First-principles data

ditantalum silicide (Ta2Si) (#140), freestanding nanowire (growth direction [100], diameter 0.63 nm), 12 atoms per unit cell, composition Ta8Si4
functional: PBEsol on rescaled r2SCAN geometries
remark: this method missed its lab check on elements' work functions
work function: 3.90 eV

I/ZrN(100) with 9.5 I atoms nm⁻² adsorbed on the originally clean surface, 0.84 nm² surface cell
functional: RPBE//r2SCAN+rVV10
work function: 4.38 eV
change in work function from the unmodified surface: 2.25 eV

initially bare Ta(110), after adsorbing 6.5 O per nm², 0.92 nm² cell
functional: rev-vdW-DF2//r2SCAN+rVV10
remark: r2SCAN+rVV10 missed its lab check on level shifts
work function: 4.64 eV
change in work function from the unmodified surface: -0.29 eV

Ni (Fm-3m), free-standing 3 nm thick (111) film, 15 atomic layers
functional: RPBE on rescaled PBEsol geometries
remark: this method missed its lab check on elements' work functions
work function: 4.82 eV